{"formula": "orthorhombic AuHgTe2Tl", "sg": "Pnma, no. 62", "case": "temperature: 600", "xc": "PET-OMat, anharmonic (SCPH), on a structure that the potential relaxed and DFT didn't", "static ω_min in the supercell (SCPH, ML potential, T = 600 K) [cm^-1]": -16, "SCPH static frequency of the lowest cell-doubling phonon at 600 K with an MLIP [cm^-1]": -10, "static frequency of the lowest-lying zone-centre optic mode at 600 K by SCPH with a machine-learning interatomic potential [cm^-1]": -11, "static frequency of the lowest-lying zone-centre optic mode, provided it is polar, at 600 K by SCPH with a machine-learning interatomic potential [cm^-1]": -11, "SCPH anharmonicity parameter σ at T = 600 K with quantum nuclear motion, using a machine-learning interatomic potential": 0.65, "V(600 K) from SCPH with an ML potential [A^3/atom]": 33.68}
{"formula": "rhombohedral PbS2Sr", "sg": "R-3m, no. 166", "xc": "r²SCAN", "E_f [eV per atom]": -1.56}
{"formula": "rhombohedral BaCaS6Te2", "sg": "R3, no. 146", "xc": "HSE06", "calculated band-gap energy [eV]": 1.98}
{"formula": "tetragonal AuS2Tl", "sg": "I-42d, no. 122", "xc": "r²SCAN+rVV10", "calculated band-gap energy [eV]": 0.00}
{"formula": "rhombohedral GeLa2SeSi", "sg": "R3m, no. 160", "xc": "r²SCAN+rVV10", "density ρ [g cm⁻³]": 6.08, "energy above the lowest-energy combination of other phases [meV/atom]": -4, "cohesion energy [eV per atom]": 5.40, "density of states at the Fermi energy [per eV per atom]": 0.39}
{"formula": "Ag3PSe4", "sg": "Pmn21", "xc": "r²SCAN", "electron effective mass [m_e]": 0.20}
{"formula": "trigonal Ag2CaMg2Pd", "sg": "P-3m1, no. 164", "xc": "PBEsol", "density ρ [g cm⁻³]": 5.98, "density of states at the Fermi energy [per eV per atom]": 0.42}
{"formula": "NbOBr2", "sg": "C2", "xc": "r²SCAN+rVV10", "electron DOS mass [m_e]": 1.71, "electron effective mass in the lightest direction [m_e]": 0.48, "heaviest principal electron mass [m_e]": 11.43, "splitting between the lowest and next conduction bands at the conduction band minimum [eV]": 0.62, "hole DOS mass [m_e]": 14.50, "hole effective mass in the lightest direction [m_e]": 4.95}
{"formula": "tetragonal Lu2Pd2Sn", "sg": "P4/mbm, no. 127", "xc": "r²SCAN", "cell volume per atom [A^3/atom]": 20.7}
{"formula": "orthorhombic HfO2 (hafnium(IV) oxide)", "sg": "Pmn21, no. 31", "xc": "LDA", "density ρ [g cm⁻³]": 10.83, "observed": "HfO2 (phase not stated): density 10 g/cm³"}
{"formula": "tetragonal AlAs2CuLi2", "sg": "P-4m2, no. 115", "case": "gap: HSE06, wavelength: 589, thickness: 500", "xc": "an independent-particle absorption spectrum (r²SCAN, shifted to HSE06's gap)", "calculated optical absorption edge minus bandgap [eV]": 0.20, "optical constant n at 589 nm": 3.64, "birefringence at a wavelength of 589 nm": 0.178}
{"formula": "PrMoC2", "sg": "Pnma", "xc": "r²SCAN, from the Fermi surface", "⟨ω_p⟩ [eV]": 2.72}